Q: What does PBE0-D3(BJ)//ωB97X-D3(BJ) give for the gas-phase ligand-exchange reaction IrH(CO)4 + AlCl3 → IrCl(CO)4 + AlHCl2 (remark: not checked against measurements)?
A: The enthalpy of reaction at 298 K is 152.6 kJ mol⁻¹.

Q: What does ωB97M-V//r2SCAN+rVV10 give for the reaction HfCl4 → HfCl3* + Cl* at a full inhibitor layer of butylamine (bound by BuNH2 + OH* → C4H10N* + H2O; 4.2 per nm²) on amorphous HfO$_{2}$ film surface with an areal OH density of 6.7/nm² (1.19 nm² cell) (remark: not checked against measurements; one patch of a glass that a learned potential made; other bonds change too)?
A: The ΔE, separated reactants → adsorbed products is -2.37 eV.

Q: What does HSE06-D3(BJ)//r2SCAN+rVV10 give for the reaction O-H* + Hf(NEtMe)4 → O-Hf(NEtMe)3* + HNEtMe (first ligand exchange) on hydroxyl-terminated α-Al$_{2}$O$_{3}$(0001), 15.3 bridging OH per nm² (1.37 nm² cell) (remark: r2SCAN+rVV10 missed its lab check on barriers; includes a rearrangement after desorption)?
A: The maximum uphill energy along the full pathway through desorption, from any state to any later one is 0.48 eV.

Task: estimate the r2SCAN-D4//ωB97X-D3(BJ) result for the product complex for the gas-phase abstraction reaction MoOF$_{4}$ + SiH$_{3}$ → MoOF$_{3}$ + SiH$_{3}$F (doublet) (remark: not checked against measurements).
Answer: enthalpy change from the free reactants at 298 K -199.4 kJ mol⁻¹